Simulation summary

Within anisotropic Eliashberg theory in PBEsol, ThNbC₂ (space group R3̄m) is found to have a superconducting transition temperature from anisotropic Eliashberg theory of 4.7 K.